DFT results

Formula & Space group & Method & Elastic constant (C11) [GPa] & Elastic constant (C12) [GPa] & Elastic constant (C13) [GPa] & Elastic constant (C22) [GPa] & Elastic constant (C23) [GPa] & Elastic constant (C33) [GPa] \\
\hline
Na3Y(CO3)3 & Ama2 & r²SCAN & 155 & 39.1 & 51.6 & 142 & 47.9 & 83.2 \\